DFT results

Q: What does GGA-PBEsol give for Ti4RuAlN2 (space group No. 187)?
A: The calculated VBM–CBM gap is 0.00 eV.

Task: estimate the EV93 result for the (100) surface of W2CoPt (space group I4/mmm) (5.6 Å film).
Answer: calculated VBM–CBM gap 0.00 eV

Q: What does HSE06 hybrid DFT give for BaSi (space group Pnma)?
A: The calculated VBM–CBM gap is 0.00 eV.

Q: What does r2SCAN meta-GGA give for Cu2ZnSiTe4 (space group No. 1)?
A: The calculated VBM–CBM gap is 0.39 eV.
Experimentally, Cu2ZnSiTe4 (tetragonal, I-42m) has a band gap of 1.47 eV.

Q: What does GGA-PBEsol give for LiCu2AgO4 (space group No. 25)?
A: The calculated VBM–CBM gap is 0.00 eV.

Q: What does HSE06 hybrid DFT give for the (10-10) surface plane of Sc4PdCu2Ga (space group No. 166) (6.6 Å film)?
A: The calculated VBM–CBM gap is 0.00 eV.

Q: What does r2SCAN meta-GGA give for the (100) surface plane of Mo4Cr3 (space group No. 139) (4.5 Å film)?
A: The calculated VBM–CBM gap is 0.00 eV.

Q: What does GGA-PBEsol give for the (100) surface plane of BaAg2Bi2 (space group No. 129) (7.4 Å film)?
A: The calculated VBM–CBM gap is 0.00 eV.

Task: estimate the HSE06 hybrid DFT result for WTi3C4 (space group I4/mmm).
Answer: calculated VBM–CBM gap 0.00 eV

Task: estimate the LAK result for Hf6AlAs2 (space group No. 189).
Answer: calculated VBM–CBM gap 0.00 eV

Q: What does HSE06 hybrid DFT give for NaSnF2Br (space group No. 11)?
A: The calculated VBM–CBM gap is 4.10 eV.

Task: estimate the DFT-LDA result for silver zinc phosphate (space group No. 82).
Answer: calculated VBM–CBM gap 1.74 eV

Task: estimate the r2SCAN meta-GGA result for the (11-20) surface plane of TiPdGe (space group No. 186) (8.4 Å film).
Answer: calculated VBM–CBM gap 0.00 eV

Q: What does r2SCAN meta-GGA give for MnFePd3Ni3 (space group No. 47)?
A: The calculated VBM–CBM gap is 0.00 eV.

Task: estimate the HSE06@PBE result for ordered SrTe0.25S0.75 (space group No. 221).
Answer: calculated VBM–CBM gap 3.05 eV

Q: What does r2SCAN meta-GGA give for ordered CdSe0.5Te0.5 (space group No. 129)?
A: The calculated VBM–CBM gap is 0.00 eV.